Computed values

crystal, case, theory, remark, result
β-Si3N4(0001) slab with 6.0 NH2 and 6.0 NH surface sites per nm², "reaction N-H* + GeMe4 → N-GeMe3* + CH4 (first ligand exchange), periodic cell with a 1.50 nm² cross section", transition-state theory on rev-vdW-DF2//r2SCAN+rVV10, r2SCAN+rVV10 missed its lab check on barriers, log10(k/s⁻¹) from the adsorbed state at 100 °C -19.4; log10(k/s⁻¹) from the adsorbed state at 200 °C -12.8; log10(k/s⁻¹) from the adsorbed state at 300 °C -8.4; log10(k/s⁻¹) from the adsorbed state at 400 °C -5.4
α-cristobalite SiO2(101) with 4.9 single Si-OH groups per nm², "reaction O-Hf(NEtMe)3* + iPrOH → O-Hf(NEtMe)2(OiPr)* + HNEtMe (co-reactant's ligand exchange; following O-H* + Hf(NEtMe)4 → O-Hf(NEtMe)3* + HNEtMe; the grafted Hf is bonded to one O and one OH of the surface), 1.63 nm² slab cell", transition-state theory on RPBE//r2SCAN+rVV10, r2SCAN+rVV10 missed its lab check on barriers, log10(k/s⁻¹) from the adsorbed state at 100 °C 6.3; log10(k/s⁻¹) from the adsorbed state at 200 °C 7.7
Si0.5Ge0.5(100)-(2×1) with its dimer atoms each bearing one Cl, "etch step (*Ge)(*Si)GeCl2 + Cl(g) → (*Si)GeCl3 + *Ge• (Cl• breaking the Ge-Ge back bond; once the site has reacted with 1 Cl2), at a site where one Ge atom starts bonded to Cl at 2.18, Cl at 2.27, Si at 2.44, Ge at 2.53 Å, 1.22 nm² cell", transition-state theory on rev-vdW-DF2//r2SCAN+rVV10, r2SCAN+rVV10 missed its lab check on barriers; includes the strain of a crowded layer; one random arrangement of the alloy; semilocal DFT tends to lower or remove radicals' barriers; the saddle may be that of another motion, log10(k/s⁻¹) from the adsorbed state at 25 °C 10.9; log10(k/s⁻¹) from the adsorbed state at 250 °C 11.4; log10(k/s⁻¹) from the adsorbed state at 600 °C 11.7
Si(111):OH (one OH bound to each first-layer Si), "etch step (*Si)3Si(OH) + HF(g) + HF(g) → (*Si)3SiF + HF(g) + H2O(g) (HF replacing OH, with a second HF as the proton's relay), periodic slab with a lateral area of 1.15 nm²", transition-state theory on HSE06-D3(BJ)//r2SCAN+rVV10 with a ωB97M-V cluster correction, r2SCAN+rVV10 missed its lab check on barriers; a higher saddle may lie on the way; the products lie above the transition state, log10(k/s⁻¹) for barrier crossing from the adsorbed state at 25 °C -6.1; log10(k/s⁻¹) for barrier crossing from the adsorbed state at 250 °C 2.0; log10(k/s⁻¹) for barrier crossing from the adsorbed state at 600 °C 6.3
"Ge(111), with one H on each top Ge atom", "etch step (*Ge)3Ge(OH) + H2O(g) + H2O(g) → (*Ge)2Ge(OH)2 + *GeH + H2O(g) (H2O breaking the Ge-Ge back bond, with a second H2O as the proton's relay), 1.25 nm² cell", transition-state theory on HSE06-D3(BJ)//r2SCAN+rVV10, r2SCAN+rVV10 missed its lab check on barriers, log10(k/s⁻¹) for barrier crossing from the adsorbed state at 25 °C -34.4; log10(k/s⁻¹) for barrier crossing from the adsorbed state at 250 °C -14.9; log10(k/s⁻¹) for barrier crossing from the adsorbed state at 600 °C -4.5
fluorinated α-phase Al2O3(0001) with 15.3 F per square nanometre, "ligand transfer F* + Al(CH3)3 → CH3* + AlF(CH3)2, which hands CH3 to a top Al atom (originally bonded to 3 O and 3 F; already with 1 CH3 in place of as many F), lateral cell area of 1.37 nm²", transition-state theory on rev-vdW-DF2//r2SCAN+rVV10, r2SCAN+rVV10 missed its lab check on barriers; a surface atom is also pulled from its site; other bonds change too; the products lie above the transition state, log10(k/s⁻¹) from the adsorbed state at 150 °C -11.5; log10(k/s⁻¹) from the adsorbed state at 250 °C -6.8; log10(k/s⁻¹) from the adsorbed state at 350 °C -3.7